Computed values

Calculations on an O vacancy at the 180° domain wall on (010) in polar orthorhombic (Pca2₁) HfO₂ (Pbca-like wall, tetragonal distortion reversed, polar layers in registry, charge state +2, defect at (0.25, 0.75, 0.25) in the nonpolar parent cell, 3-fold coordinated O site, one defect per 53 Å² of wall area) with r2SCAN on r2SCAN+rVV10 geometries (remark: not checked against measurements; uncorrected for its images' field, which can attract the wall) yield a binding energy to the wall (positive if they attract) of -0.003 eV and a size of its energy difference between the two domains of 0.001 eV.